crystal & system & method & remark & barrier to passage of the molecule through the surface layer, measured from the gas phase [eV] \\
\hline
SiH$_4$ on Cl-precovered Mo(110) (8.9 Cl/nm²) & 1.12 nm² surface supercell & rev-vdW-DF2 & a rough estimate, and no saddle & 0.78 \\